Calculated properties

Q: What does HSE06 ΔSCF on r2SCAN geometries give for a Ga atom (neighbours O at 1.84, 1.86 and 1.86 Å; H at 1.66 Å; nearest metal Zn at 2.73 Å; 1.66 Å from the defect) at an O vacancy holding one H (charge +1; as H on metal; the missing O was bonded to 3 Ga; nearest metals Ga at 1.8 Å, Ga at 1.9 Å, Ga at 2.9 Å, Ga at 3.5 Å and Zn at 3.5 Å) in amorphous Ga-Zn mixed oxide with a molar Ga-to-Zn ratio of 2:1 (remark: not checked against measurements; a learned potential made the glass; without the cell's charged background, about 0.2 eV higher per unit of positive charge)?
A: The core-level Ga 2p binding-energy shift (relative to its element's mean in the defect-free film) is 0.24 eV.